first intermediate of Si-Ge bond rupture in SiH3-GeH3 (cluster representation of SiGe) by HF2⁻ and NH4⁺ in water, 3 further explicit waters, etchant at 1 mol/L, its parts already together, associative path; at this point: adduct
functional: B3LYP-D4/C-PCM
Si-Ge distance (bond to the leaving group): 2.539 Å
Si-F distance (new bond): 1.846 Å
angle between the new bond and the bond to the leaving group: 178 degrees

the first transition state in the aqueous cleavage of the Si-Ge bond of SiH2(OH)-GeH3 (a cluster model of SiGe) by F⁻ with NH4⁺, 3 further explicit waters, etchant at 1 mol/L, its parts already together, associative path; at this point: Si-F forms
functional: B3LYP-D4/C-PCM
Si-Ge distance (bond to the leaving group): 2.393 Å
magnitude of the imaginary frequency: 115 cm-1
Si-F distance (forming bond): 2.156 Å
angle between the forming bond and the bond to the leaving group: 86 degrees